crystal; space group; theory; formation energy [eV/atom]
Hf-Au compound HfAu₈; I4/mmm; r2SCAN meta-GGA; -0.18
scandium magnesium zirconium nitride (ScMgZr₂N); P4/mmm; r2SCAN meta-GGA; -0.84